Simulation summary

1. the reaction CH3C* + O* → CH2C* + OH* on Pt(111): RPBE//rev-vdW-DF2 activation barrier from the separately adsorbed reactants 1.64 eV
2. CH3CCH/Mo(110): rev-vdW-DF2 shortest bond from adsorbate C to surface Mo 2.16 Å, longest C-H bond length within the adsorbate 1.11 Å, longest C-C bond length within the adsorbate 1.52 Å